At the r²SCAN level, Cd6ZnHgS6Te2 (P1, triclinic) shows an energy of mixing from Cd3ZnS3Te and Cd3HgS3Te in the Cm structure of -1.563 meV/atom.